Compound	Symmetry	Case	Theory	Valence band maximum below the vacuum level [eV]
C$_4$H$_7$N$_8$NaO$_3$(100) surface	P-1, no. 2	outermost layer H, subsurface HON, from the bulk band edges	DFT-HSE06	6.95
Sr$_4$Hf$_3$SnO$_{12}$(001) surface	P-1, no. 2	outermost layer Sr$_2$O$_2$, subsurface 2 O and HfSn, from the bulk band edges	DFT-r2SCAN	4.45
La2Zr2O7	C2/m	(010) surface, ending in La over 2 O, from the bulk band edges	DFT-r2SCAN	5.44
Al$_2$Si$_2$O$_7$(11-1) surface	C2/c, no. 15	outermost layer 2 O, subsurface AlO, from the bulk band edges	DFT-r2SCAN	8.40
ZnFeIrO6	P-31c	(0001) surface, ending in Zn over 3 O, from the bulk band edges	DFT-r2SCAN	5.24
Sr$_2$Cu$_2$ZrSe$_5$(31-1) surface	C2/m, no. 12	outermost layer Cu, subsurface SrSe, from the bulk band edges	DFT-r2SCAN	4.04
Al4SbAs3	P-43m	(210) surface, ending in Al over SbAs, from the bulk band edges	r²SCAN+rVV10	5.15
Ba$_6$Fe$_8$S$_{15}$(110) surface	I4/m, no. 87	outermost layer S, subsurface Ba, from the bulk band edges	DFT-HSE06	4.66
CoSF	P2/m	(001) surface, ending in half a plane of F over half a plane of Co, half a plane of F and S, from the bulk band edges	DFT-HSE06	6.61
In$_2$AlN$_3$(110) surface	Cmc2$_1$, no. 36	outermost layer InAlN, subsurface N, from the bulk band edges	DFT-HSE06	6.08
euclase (BeAlSiO$_4$(OH))	-	(010)-oriented surface, outermost layer BeOH, subsurface O, from the bulk band edges	DFT-HSE06	8.21
inverse spinel nickel gallate(001) surface	Imma, no. 74	outermost layer a half layer of Ga$_2$O$_4$, subsurface Ga, from the bulk band edges	DFT-HSE06	9.06
Ca2MgCrN4	Pmn21	(010) surface, ending in Ca2N2 over MgCr, from the bulk band edges	DFT-r2SCAN	3.26
ScFe$_2$Si$_2$(100) surface	Pbcm, no. 57	outermost layer Si, subsurface Fe, from the bulk band edges	DFT-r2SCAN	5.14
Bi$_6$ZnO$_8$(SO$_4$)$_2$(100) surface	C2, no. 5	outermost layer O, subsurface O, from the bulk band edges	DFT-HSE06	6.57
Sr$_5$Al$_2$As$_6$(010) surface	Pbam, no. 55	outermost layer a half layer of Sr, subsurface Sr and As, from the bulk band edges	r²SCAN+rVV10	2.52